BaAu2SnSe4 (space group C2221) | r²SCAN | density ρ 6.87 g/cc | formation energy with respect to competing phases -32 meV per atom | energy of cohesion 3.63 eV per atom
Hf₂CI₂ (space group P3̄c1) | r2SCAN+rVV10 | density ρ 9.08 g/cc | formation energy with respect to competing phases 65 meV per atom | energy of cohesion 5.77 eV per atom | total density of states (TDOS) at EF 0.13 per eV per atom
IrAl (space group P2₁3) | r²SCAN | density ρ 13.00 g/cc | formation energy with respect to competing phases 173 meV per atom | energy of cohesion 6.22 eV per atom; vs measured: IrAl (Pm-3m): density = 13.709 g/cm³ (X-ray)
RuOs₂Te₆ (space group Pbca) | r2SCAN+rVV10 | density ρ 10.44 g/cc | formation energy with respect to competing phases 3 meV per atom | energy of cohesion 4.56 eV per atom
Mn₂Fe₃Ge₃ (space group Cmcm) | r²SCAN | density ρ 7.74 g/cc | formation energy with respect to competing phases 59 meV per atom | energy of cohesion 4.08 eV per atom | total density of states (TDOS) at EF 0.43 per eV per atom
TiV₅W₃Ag (space group Pmma) | r²SCAN | density ρ 10.83 g/cc | formation energy with respect to competing phases 19 meV per atom | energy of cohesion 5.53 eV per atom | total density of states (TDOS) at EF 0.99 per eV per atom
Sc₈C₃O₅ (space group P4₁32) | r²SCAN | density ρ 4.23 g/cc | formation energy with respect to competing phases 4 meV per atom | energy of cohesion 6.79 eV per atom | total density of states (TDOS) at EF 0.19 per eV per atom
SbSCl (space group R3m) | r2SCAN+rVV10 | density ρ 3.93 g/cc | formation energy with respect to competing phases 100 meV per atom | energy of cohesion 2.98 eV per atom
Ti₂TaB₄Bi (space group Pmmn) | r2SCAN+rVV10 | density ρ 8.83 g/cc | formation energy with respect to competing phases 93 meV per atom | energy of cohesion 6.55 eV per atom | total density of states (TDOS) at EF 0.26 per eV per atom
Zr₃Ta₆C₇ (space group P3̄1m) | PBEsol | density ρ 11.80 g/cc | formation energy with respect to competing phases 19 meV per atom | total density of states (TDOS) at EF 0.41 per eV per atom
Y2Tc2O7 (space group Fd-3m) | r²SCAN | density ρ 6.04 g/cc | formation energy with respect to competing phases -30 meV per atom | energy of cohesion 6.44 eV per atom
Cu₃Ru₄O₁₂ (space group Im3̄) | r2SCAN+U | density ρ 6.56 g/cc | formation energy with respect to competing phases -3 meV per atom | total density of states (TDOS) at EF 0.25 per eV per atom
HgIn₄Te₇ (space group C2) | r2SCAN+rVV10 | density ρ 6.05 g/cc | formation energy with respect to competing phases -1 meV per atom | energy of cohesion 2.78 eV per atom
DyAlO3 (space group Pnma) | r²SCAN | density ρ 7.78 g/cc | formation energy with respect to competing phases -10 meV per atom; vs measured: density = 7.702 g/cm³ (perovskite, from unit-cell volume)
ZrSn₃O₈ (space group P4̄2₁m) | r²SCAN | density ρ 6.48 g/cc | formation energy with respect to competing phases 26 meV per atom | energy of cohesion 5.49 eV per atom
Zn₃In₃₆CrN₄₀ (space group Pm) | r²SCAN | density ρ 6.69 g/cc | energy of cohesion 3.65 eV per atom